Nb3TiC2N2 [Pmm2, orthorhombic] / mBEEF / density of states within about 0.2 eV of the Fermi level 0.354 states/eV per atom
RbYTe2 [P-3m1, trigonal] / sX-LDA / calculated band gap 1.76 eV
CuZn3Te4 [P-43m, cubic], (110) plane strained biaxially by -2% / TM / density of states within about 0.2 eV of the Fermi level 0.484 states/eV per atom
InAl2GaBAs5 [Cm, monoclinic], +3% equibiaxial strain in (001), other strain components zero / DFT-HSE06 / lowest optical phonon at the zone centre (negative if imaginary) 60.84 cm⁻¹